## Si2Te2I (space group P-1), substitutional phosphorus on the silicon site (next to 1 Si and 3 Te), sublattice concentration 1/12
MACE-MPA-0 (machine-learned potential) results
remark: doubtful: it includes the strain energy of another functional's geometry
substitution energy: 0.86 eV